First-principles data

With r2SCAN, we obtain for tetragonal ScCo2CuSn2 in P-4m2 a theoretical density of 7.31 g/cm^3 and a cohesive energy of the solid of 3.97 eV atom⁻¹.
Calculations on hexagonal Li2BeC in P63/mmc with r²SCAN+rVV10 yield a theoretical density of 1.76 g/cm^3, a decomposition energy (negative if stable) of 112 meV per atom, a cohesive energy of the solid of 3.74 eV atom⁻¹ and a density of states at the Fermi energy of 0.06 per eV per atom.